DFT results

Cl_O defect in melt-quenched amorphous InGaZnO$_4$ (quench rate: 3 K/ps), original O-site coordination: 1 Zn + 2 In at 1.99, 2.03 and 2.05 Å, respectively by DD-PBE0 (remark: a learned potential made the glass; not checked against measurements; one site in one model; may include the glass's own relaxation) => Fermi level, counted upwards from the conduction band minimum, at which the ion takes two electrons and parts into a neutral O vacancy and a distant ion (charge +1) -0.13 eV
amorphous oxide of In and Ga in the atomic ratio 2:1, O atom (bonded to 1 In and 2 Ga; 3.96 Å from the defect) at interstitial H (charge +1; as a hydroxyl; nearest metals Ga at 2.6 Å, In at 2.7 Å, In at 2.8 Å, In at 2.8 Å and Ga at 3.1 Å) by HSE06 on r2SCAN geometries (remark: such values missed their lab check; a learned potential made the glass) => ¹⁷O quadrupole coupling C_Q (eQV_zz/h) 3.25 MHz
pre-reactive complex for the protonolysis reaction GaF$_3$ + HBr → GaBrF$_2$ + HF in the gas phase, calculated as a singlet by ωB97X-D3(BJ) => entropy relative to the separated reactants at 298 K and 1 bar -109.1 J/(mol K), Σq_Hirshfeld (atoms of reactant 1) -0.30 e
bulk InSb (F-43m) in which 6.25% of the antimony sites are occupied by germanium (impurity density 9.0×10²⁰ cm⁻³), periodic doping, neutral charge state, lattice vectors held at pristine r2SCAN+rVV10 values, SOC off by LAK on r2SCAN geometries (remark: the same calculation in HSE06 missed its lab check) => calculated change in the gap between the host-like VBM and CBM on doping -0.067 eV
orthorhombic HfO$_2$ (Pca2$_1$), cobalt interstitial, at the global minimum of its migration energy profile by PBEsol (remark: the supercell may bias an open shell's anisotropy; not checked against measurements) => algebraically smallest eigenvalue of P$_{ij}$, the elastic dipole tensor, in the 0 charge state (positive if the crystal expands) 9.1 eV, intermediate eigenvalue of the elastic dipole tensor in charge state 0 (positive for lattice expansion) 11.1 eV, largest principal value of the elastic dipole tensor in charge state 0 (positive for lattice expansion) 13.9 eV
beta-Ga$_2$O$_3$, calcium replacing gallium neighboring a lithium interstitial, lowest formation energy configuration for each q by HSE06 (remark: the supercell may bias an open shell's anisotropy; not checked against measurements) => change in formation energy per unit tensile biaxial strain in the (001) plane for charge state +1 with the Fermi level at the valence band maximum -396 meV/%, rate of change of formation energy with axial tensile strain, stress applied along [100] only, charge +1, electron chemical potential at the valence band maximum -158 meV/%
uncoated RuAl(110) substrate, ordered monolayer of the thiol C11H22S (R-SH → RS* + ½ H2, R = undec-10-enyl), surface density 3.99 molecules per nm², 1 in each cell by rev-vdW-DF2 (remark: not checked against measurements; r2SCAN+rVV10's magnetism here may be an artefact) => energy of reaction per attached molecule starting from the unfunctionalised substrate and the gas (negative if downhill) -3.01 eV, SAM formation energy per area vs the unfunctionalized surface and gas-phase precursor (favorable when negative) -12.0 eV/nm², Φ$_{bare}$ 4.97 eV
GaMe3 adsorbed on Ge(111), with one H on each top Ge atom, 0.80 intact molecules per nm² by HSE06-D3//r2SCAN+rVV10 (remark: not checked against measurements) => electronic adsorption energy ΔE$_{ads}$, exothermic negative -0.54 eV
bare WC(0001), ending in W, ordered monolayer of the amine C12H27N (R-NH2 → RNH2*, R = dodecyl), surface density 4.55 molecules per nm², 1 in each cell by BEEF-vdW on rev-vdW-DF2 geometries (remark: not checked against measurements) => energy of reaction per attached molecule starting from the unfunctionalised substrate and the gas (negative if downhill) -1.54 eV, Φ$_{bare}$ 5.09 eV
atomic F adsorbed on Si-terminated NbSi2(10-12) precovered with 5.2 Cl per nm², 1.53 nm² cell by rev-vdW-DF2 (remark: this method missed its lab check on clean surfaces) => adsorbate binding energy (negative = attractive) -5.26 eV, change in adsorbate binding energy from the clean surface (positive = weakened, negative = strengthened) -0.10 eV
O vacancy with added H near the amorphous HfO$_2$/amorphous Al$_2$O$_3$ interface, distance from interface 1 into the amorphous Al$_2$O$_3$: 5.0 Å by r2SCAN (remark: one site in one model; the passivant doesn't stay bonded at the defect; its depth differs with its charge; this method missed its lab check) => O-H bond distance, charge state +3 0.974 angstrom, harmonic O–H stretching wavenumber in charge state +3 3596 cm^-1, anharmonic O–H stretching frequency, charge state +3 3394 cm^-1, harmonic O–²H stretching frequency, charge state +3 2618 cm^-1, O-D local vibrational mode (LVM) frequency with anharmonic correction, charge state +3 2511 cm^-1
bare α-Al2O3(0001), surface Al atom (bonded to 4 O; 1.9 Å below the adsorbate-free surface's top heavy atom) beside the adsorbed product of the step SiCl3* → SiCl2* + Cl* (earlier: Si2Cl6 dissociates at its bond to SiCl3; SiCl3 = trichlorosilyl), coverage 0.73 per nm² by PBEsol ΔSCF on r2SCAN+rVV10 geometries (remark: its lab check passed, but had no case like this; its calibration, in a metal, may not carry over; the product may have lower forms) => Al 2p3/2 binding energy (referenced to the vacuum level of the adsorbate-free surface, calibrated to one measured line) 79.57 eV